Computed values

Within r²SCAN on HSE06 geometries, C on N's site next to Si on Al's site in wurtzite AlN (P63mc) (charge +1, spin 1/2, about Cs symmetry, nucleus: Al with 3 N at 1.86 to 1.87 Å and 1 C at 2.11 Å, 2.11 Å from the atom with the most spin) is found to have a quadrupole coupling eQVzz/h of ²⁷Al of 13.0 MHz and a net spin on the atom (in its Voronoi cell) of 0.071 electrons. Ca on Al's site next to Cl on O's site in alpha-Al2O3 (R-3c) (charge +2, spin 1, about C1 symmetry, nucleus: Al with 6 O at 1.80 to 2.11 Å, 5.9 Å from the atom with the most spin) was studied in hybrid DFT (HSE06) (remark: the sign means little, as η is near 1), where its quadrupole coupling eQVzz/h of ²⁷Al equals -6.14 MHz and its field-gradient asymmetry η equals 0.93.